Simulation summary

Al2O3(0001) (α phase, clean surface), surface Al atom (bonded to 3 O, and to C of the adsorbate; 0.4 Å above the adsorbate-free surface's top heavy atom; one of 2 alike) beside intact adsorbed AlMe2Cl, 0.73 nm⁻² coverage | PBEsol ΔSCF on r2SCAN+rVV10 geometries (remark: its lab check passed, but had no case like this) | Al 2p3/2 BE shift from the substrate signal: 0.32 eV